Computed values

P-4m2 GaAlAs₂ with 3.4×10²⁰ Cd atoms/cm³ occupying 3.12% of the Al positions, ordered alloy, neutral dopants in a periodic supercell, undoped r2SCAN lattice parameters, without SOC
functional: LAK on r2SCAN geometries
remark: not checked against measurements
depth of the Fermi level below the VBM (pristine host, same hole density, compensating jellium): 0.120 eV

gaseous LaH(NMe2)2, name: bis(dimethylamido)hydridolanthanum
functional: ωB97X-D3(BJ)
centre-to-ligand La–H distance: 2.191 Å
centre-to-ligand La–N distance: 2.275 Å
angle subtended at La by H and N: 119 °
N–La–N interatomic angle: 121 °

Al (Fm3̄m), Y diffusion via vacancies, replacing aluminum, with an aluminum-site vacancy as its partner
functional: RPBE on r2SCAN geometries
remark: not checked against measurements
Em (3D): 0.48 eV
highest saddle-point energy for solute jumps, relative to the most stable solute–vacancy pair: 0.35 eV
binding energy of the solute–vacancy pair (positive values mean binding): 0.14 eV

non-crystalline SiO₂ carrying 4.1 OH per nm² of surface, W atom (in Cl4W; bonded to 4 Cl, and to 2 O of the surface) of the adsorbed product of the step O-H* + O-WCl5* → (O)2WCl4* + HCl (earlier: WCl6 binds at O-H and loses Cl as HCl), surface coverage 0.69 nm⁻²
functional: PBEsol ΔSCF on r2SCAN+rVV10 geometries
remark: not checked against measurements; one small patch, and a learned potential made the glass; the surface is metastable, as it has a lower form; the product may have lower forms; less sure, as electrons probably drifted into a level that the hole pulls down; less sure for a transition metal in a compound
ΔBE(W 4f7/2) vs. gas-phase WCl₆ (reference W bonded to 6 Cl): -0.85 eV

shorted FeCAP made of (111)-oriented Pca21 ZrO₂ and Ru(0001) electrodes, 6 cation planes thick, hcp Ru strained to fit the film, abrupt single-domain model, polarization counted from cubic fluorite, with 1/2 O added and 1/2 H added for each outermost cation at its top interface, polarized toward the top interface
functional: RPBE on r2SCAN+rVV10 geometries
remark: the same calculation in HSE06 missed its lab check
electron barrier Φe at the interface with negative bound polarization charge: 1.51 eV
electron barrier Φe at the interface with positive bound polarization charge: 2.06 eV
hole injection barrier at the electrode from which the polarization points away: 2.43 eV
p-type SBH (polarization into the interface): 1.88 eV

non-crystalline In–Ga–Zn oxide with [In]:[Ga]:[Zn] = 2:3:1, O atom (bonded to 3 Ga; 2.55 Å from the defect) at interstitial H (charge -1; as a hydroxyl; nearest metals Ga at 2.4 Å, Zn at 2.6 Å, In at 2.8 Å, Ga at 3.0 Å and Ga at 3.1 Å)
functional: DFT-r2SCAN
remark: such values missed their lab check; a learned potential made the glass; metals trap two of the electrons, and in HSE06 such forms are almost never as stable as charge +1; includes a lasting rearrangement of the glass; the sign means little, as η is near 1
oxygen-17 quadrupolar coupling C_Q: 5.54 MHz
EFG asymmetry parameter η: 0.96

wurtzite GaN, pair made of a substitutional Al impurity at the Ga site and the Be interstitial, charge +2, Cs symmetry, local vibrational mode: the 6th highest of 10 found about its light atoms, in a phonon gap
functional: DFT-r2SCAN
remark: further local modes may be missing
KE(defect Be)/KE(mode): 0.31
KE(N)/KE(mode) for N at 1.67 Å from defect Be (higher ratio of 2 such atoms): 0.28
fraction of the mode's kinetic energy on an N atom 1.67 Å from the defect's Be (smaller fraction of 2 such atoms): 0.09
mode kinetic energy fraction on N at 1.68 Å from the defect's Be: 0.09
fraction of the mode's kinetic energy on a Ga atom 2.26 Å from the defect's Be atom (larger fraction of 2 such atoms): 0.05
lower of the kinetic energy distribution (KED) fractions for the 2 gallium atoms 2.26 Å from the defect's beryllium: 0.04

clean silver (111) surface, ordered monolayer of the sulfonic acid C8H18O3S (R-SO3H → RSO3* + ½ H2, R = octyl)
functional: optB88-vdW on rev-vdW-DF2 geometries
remark: not checked against measurements; a small difference, which magnifies errors
grafting energy per additional molecule between grafting densities of 3.47 and 3.97 nm⁻² (negative = favourable): -2.3 eV
grafting energy per additional molecule between grafting densities of 3.97 and 4.63 nm⁻² (negative = favourable): -2.1 eV

Hf₀.₅Zr₀.₅O₂:(La,Cl) in the polar Pca2₁ phase, 6.25% cation-site La and 3.12% anion-site Cl, zero pressure, one Hf₁₅Zr₁₅La₂O₆₂Cl₂ SQS
functional: DFT-PBEsol
remark: not checked against measurements
tr(ε∞)/3: 5.37

4H-CSi (P6₃mc), substitutional Al impurity at the C site, at the h site of C, total magnetic moment 1 μ_B for q = 0 and 0 μ_B for q = -1, metastable configuration for q = -1
functional: DD-r2SCAN + one-dimensional multiphonon theory with HSE06 coupling
remark: the same atoms are lower as another defect; from an extrapolated curve; other routes probably dominate; such values missed their lab check badly, and real capture can be far faster
σp (direct multiphonon, 300 K, q = -1): 3.6e-23 cm²

zinc-blende CdTe, substitutional Pb impurity at the Cd site, charge +2, atom: Cd with 4 Te at 2.81 to 2.93 Å, 4.7 Å from the defect
functional: PBEsol ΔSCF on r2SCAN geometries
remark: such values missed their lab check, which had only other elements; less sure, as charge may have moved towards the hole
change in cadmium 3d binding energy from its perfect-crystal value: 0.50 eV

rutile (O₂Ti), pair made of a substitutional Al impurity at the Ti site and a substitutional Mg impurity at the Ti site, charge 0, spin 1/2, about C1 symmetry, nucleus: Ti with 6 O at 1.80 to 2.11 Å, 3.93 Å from the atom with the most spin
functional: r2SCAN on HSE06 geometries
remark: a lower, rearranged state exists; in a test radical the isotropic part was over 25% off the all-electron value
⁴⁷Ti isotropic hyperfine coupling constant: -1.19 MHz
⁴⁷Ti anisotropic hyperfine coupling b (A∥ = a + 2b): -0.33 MHz

interstitial O in amorphous In-Ga-Zn oxide (In:Ga:Zn = 4:1:1), at a site where it rests at charge 0 as a peroxide ion, with O bonded to Zn at 2.08 Å, In at 2.16 Å, and O bonded to In at 2.18 Å, In at 2.31 Å, Zn at 2.36 Å
functional: HISS
remark: a learned potential made the glass; not checked against measurements, and a related check on crystals missed; a single hole may be bound too weakly; one site in one model
(-2/-1) defect level below the bottom of the conduction band: 1.53 eV
(-2/-1) defect level above the top of the valence band: 1.57 eV

Ge (Fd-3m), interstitial B at the 30° Shockley partial, Burgers vector 1/6⟨112⟩, line along ⟨110⟩, glide plane (111), core structure: glide set, with its core atoms paired along the line, one defect per 16.1 Å of line
functional: DFT-r2SCAN
dNN(B) at the dislocation core, q = -1: 1.99 Å
Löwdin Q(B), core site, charge state -1: -0.64 e
separation between the most favourable binding site and the centre of the dislocation core in charge state -1: 1.1 Å
excess Voronoi cell volume in the defect-free core at its preferred segregation site (charge state -1): 1.4 %

Al₂O₃(11̄02) (α phase, hydroxylated, terminal OH: 4.1 nm⁻², bridging OH: 4.1 nm⁻²), surface O atom (bonded to 3 Al, and to Al of the adsorbate; 1.2 Å below the adsorbate-free surface's top heavy atom) beside reacted AlMe3 (split into C2H6Al (on Al and O) and CH3 (on Al)), surface coverage 0.82 nm⁻²
functional: PBEsol ΔSCF on r2SCAN+rVV10 geometries
remark: its lab check passed, but had no case like this; other products may be lower
O 1s binding energy (referenced to the vacuum level of the adsorbate-free surface, calibrated to one measured line): 536.15 eV
O 1s chemical shift referenced to the substrate's own O 1s line: 0.28 eV

isolated (112̄0)-oriented La₂O₃ film with 8 cation layers, taken from the hexagonal P-3m1 structure, 2 adsorbed H₂O per face per 41 Å² surface unit cell, indices based on a 3.9 × 3.9 × 6.1 Å unit cell
functional: HSE06 on r2SCAN+rVV10 geometries
remark: this method missed its lab check; sensitive to the arrangement of H; the k-mesh can miss a band edge
average bulk-referenced IP of the two surfaces: 5.50 eV

bare Ir(111) surface, C atom (bonded to 3 H and N; C-N 1.47 Å; one of 5 alike) of intact adsorbed Al(NMe2)3, surface coverage 0.98 nm⁻²
functional: r2SCAN ΔSCF on r2SCAN+rVV10 geometries
remark: not checked against measurements
core-level C 1s binding-energy shift (relative to C bonded to 3 H and N in gaseous Al(NMe2)3, after adding the adsorbate-free surface's work function): -0.55 eV
initial-state part of the C 1s shift (relative to C bonded to 3 H and N in gaseous Al(NMe2)3, after adding the adsorbate-free surface's work function): 1.72 eV
final-state (screening) part of the C 1s shift (relative to C bonded to 3 H and N in gaseous Al(NMe2)3, after adding the adsorbate-free surface's work function): -2.27 eV

non-crystalline In–Ga–Zn oxide with [In]:[Ga]:[Zn] = 1:1:4, Zn atom (neighbours O at 1.92, 1.94, 2.01 and 2.05 Å; nearest metal Zn at 2.90 Å), quenched structure 5, no defects
functional: LAK ΔSCF on r2SCAN geometries
remark: not checked against measurements; a learned potential made the glass
ΔEB(Zn 2p) with respect to the pristine-film Zn average: -0.11 eV

NTa (P6̄m2), (101̄0) cleavage through a layer of substitutional Mn on Ta sites, WC prototype, Mn coverage 2.95 nm⁻², i.e. 1 Mn per 4 primitive in-plane cells, charge-neutral supercell, cut through an interplanar gap of 1.70 Å, one face N-terminated and the other Ta-terminated
functional: DFT-r2SCAN
remark: not checked against measurements; r2SCAN probably overstates the clean faces' magnetism; the clean faces are a reconstruction, which may need heat to form
change in relaxed work of separation per Mn atom (bulk-to-surface segregation energy, negative if embrittling): -0.05 eV
relative change in relaxed cleavage energy compared with the pristine crystal: -0.6 %
relaxed work of separation W_sep (both surfaces combined): 4.15 J/m^2

PtSSe (Se-Pt-S from the bottom) on PtSe₂ bilayer in AbC AbC stacking, stacking written from the bottom layer up, anion sites capitalized, lattice mismatch fully accommodated by strain
functional: DFT (LDA)
remark: not checked against measurements
vdW gap d_vdW (atomic plane to atomic plane): 2.409 Å
ΔV (top vacuum − bottom vacuum): -641.9 mV
interlayer shear mode (SM) frequency for rigid layers: 32.6 cm⁻¹
LB mode frequency (rigid-layer approximation): 32.1 cm⁻¹

HfS₂ in space group P-3m1 doped to 3.1×10²⁰ cm⁻³ with Br on the S sublattice (1.04% of sites), periodically doped bulk layered solid, neutral dopants, cell held at the pristine r2SCAN+rVV10 size and shape, no spin-orbit interaction
functional: LAK on r2SCAN+rVV10 geometries
remark: not checked against measurements
number of conduction-band electrons per donor: 1

Ru(101̄0) + 1.1 Cl nm⁻² (terrace), etch step *RuCl + *Cl → RuCl2(g) (the Ru is an adatom, and takes Cl from the terrace), 0.92 nm² slab cell
functional: r2SCAN+rVV10
remark: r2SCAN+rVV10's magnetism here may be an artefact; the open-shell product is less sure
zero-point correction to the reaction energy to the separated products: -0.04 eV

t-O₂Zr, substitutional Cd impurity at the Zr site
functional: DFT-r2SCAN
nearest-neighbour Cd–O distance, charge state 0: 2.20 Å
Cd off-site displacement, q = 0: 0.11 Å

amorphous InGaZnO₄ quenched at 270 K/ps, O atom (bonded to 3 In; 3.22 Å from the defect) at an O vacancy with one H 4.6 Å away (charge +1; as H on metal; the missing O was bonded to 1 In and 3 Zn; the metals nearest to the vacant site are Zn at 1.9 Å, Zn at 2.3 Å, In at 2.6 Å, Zn at 2.9 Å and Ga at 3.2 Å)
functional: DFT-r2SCAN
remark: such values missed their lab check; a learned potential made the glass; includes a lasting rearrangement of the glass
oxygen-17 quadrupolar coupling C_Q: 5.50 MHz
EFG asymmetry parameter η: 0.56